DFT results

tin germanide (SnGe13) (Cm) (-3% (010) biaxial strain, out-of-plane dimension fixed) was studied in DFT (r2SCAN) (remark: doubtful: the gap is so narrow that the bands may be crossed or inverted), where its calculated direct gap E_g,dir equals 0.170 eV.
Within GW (G₀W₀@LDA), Cu2O (Pn-3m) is found to have a calculated direct gap E_g,dir of 1.398 eV. In the lab, it shows a band gap of 2.17 eV (0 K, direct).